HISS gives substitutional platinum on the silver site (site 3 of 4) in Pd3Ag7 (P-1) (1 of 21 replaced) a density of states within about 0.4 eV of the Fermi level of 0.202 states/eV per atom. HSE06 gives YScFe2CGe2 (Cm) a density of states within about 0.4 eV of the Fermi level of 0.352 states/eV per atom. HSE06 predicts that a neutral copper antisite on the aluminum site in Pt2Cu2Al (R-3m) (35-atom host supercell) has a density of states within about 0.4 eV of the Fermi level of 0.396 states/eV per atom. PBEsol gives a neutral carbon interstitial defect in FeCo2Pt (P4mm) (32-atom host supercell) a density of states within about 0.4 eV of the Fermi level of 0.993 states/eV per atom, a spin polarisation near the Fermi level of -47.04 %, a net spin moment of the cell of 48.23 μB and a largest spin moment on one atom of 2.687 μB. r²SCAN predicts that the neutral tin vacancy (6-fold site) in Co3Sn2 (R-3m) (30-atom host supercell) has a density of states within about 0.4 eV of the Fermi level of 0.637 states/eV per atom, a spin polarisation near the Fermi level of -34.50 %, a net spin moment of the cell of 26.99 μB and a largest spin moment on one atom of 1.621 μB. PBEsol gives HfV3N4 (Pm-3m) a density of states within about 0.4 eV of the Fermi level of 0.828 states/eV per atom. r²SCAN predicts that the neutral platinum vacancy in CuPtSb (F-43m) (24-atom host supercell) has a density of states within about 0.4 eV of the Fermi level of 0.470 states/eV per atom. r²SCAN+rVV10 predicts that La4GeAs2 (I-42d) has a density of states within about 0.4 eV of the Fermi level of 0.789 states/eV per atom. r²SCAN-L predicts that substitutional lead on the tin site in D019 Ti3Sn (P63/mmc) (1 of 6 replaced) has a density of states within about 0.4 eV of the Fermi level of 1.223 states/eV per atom. PBEsol gives a substitutional lutetium impurity in alpha-Sn (1 of 32 replaced) a density of states within about 0.4 eV of the Fermi level of 0.215 states/eV per atom. r²SCAN predicts that substitutional indium on the palladium site in Zr2Pd2Cu2GaAl (P-4m2) (doped with 25% indium) has a density of states within about 0.4 eV of the Fermi level of 0.313 states/eV per atom. LDA gives the neutral silicon vacancy (site 3 of 5) in Ge10Si5C (P1) (32-atom host supercell) a density of states within about 0.4 eV of the Fermi level of 0.163 states/eV per atom.